Calculated properties

| formula | space group | system | method | remark | harmonic mean of the directional hole effective masses [m0] |
|---|---|---|---|---|---|
| GeSb₂Se₂Te₂ | - | freestanding sheet, uniaxial strain εyy = -1%, y in-plane and ⊥ shortest lattice vector | DFT (r2SCAN) | - | 0.469 |
| Au₃RbS₂ | C2/m | - | DFT (PBE) | doubtful | 1.492 |